Calculated properties

[r²SCAN] BiInO4 (P2/c): calculated VBM–CBM gap = 0.23 eV